First-principles data

According to HSE06, Ge2S3 [R-3] has a computed minimum direct band gap of 0.886 eV. At the rVV10 level, C7H12Cl6N6O6 [C2] shows a computed minimum direct band gap of 3.820 eV. According to PBEsol, Cd3ZnSSe3 [P3m1] has a computed minimum direct band gap of 0.502 eV. At the r2SCANh level, SiBi4Te7 [P-3m1] (4 GPa) (remark: doubtful) shows a computed minimum direct band gap of 0.650 eV. According to HSE12s, Na2Se [P63/mmc] has a computed minimum direct band gap of 2.109 eV. According to DD-r2SCANH, WInO4 [P-3m1] has a computed minimum direct band gap of 6.569 eV. At the PBE0 level, Hg3ZnS3Te [Pm] shows a computed minimum direct band gap of 1.190 eV and a median optical excitation energy of 5.434 eV. At the HSEsol level, strontium titanium tin oxide (Sr2TiSnO6) [Fm-3m] shows a computed minimum direct band gap of 4.768 eV. According to r2SCAN, sodium strontium antimonide (NaSrSb) [P6_3/mmc] ([1-100] axis strained uniaxially by +1%) has a computed minimum direct band gap of 0.308 eV. At the HSE06+D3(BJ) level, Zr2Sn3S6Se4 [P3m1] shows a computed minimum direct band gap of 1.899 eV. At the MVS level, cesium rubidium platinum hydride (CsRbPtH4) [I-4m2] shows a computed minimum direct band gap of 3.164 eV. At the LDA (VWN) level, lead(IV) sulfide [P6_3mc] (at the lattice parameters of SnS2) (remark: doubtful: the gap is so narrow that the bands may be crossed or inverted) shows a computed minimum direct band gap of 0.241 eV. According to B3LYP, magnesium lead zinc telluride (MgPb2ZnTe4) [Pmm2] has a computed minimum direct band gap of 1.686 eV. At the GW (G₀W₀@HSE06) level, InAl4PSb4 [I-4] shows a computed minimum direct band gap of 2.159 eV. According to HSE06, MgCu2SiTe3S [Pc] has a computed minimum direct band gap of 1.744 eV and a median optical excitation energy of 5.168 eV. According to HSE06+D3(BJ), C10H10Cl2HgN6O2 [P-1] (6 GPa) has a computed minimum direct band gap of 3.002 eV and a hole effective mass mh* harmonically averaged over directions of 1.301 m_e.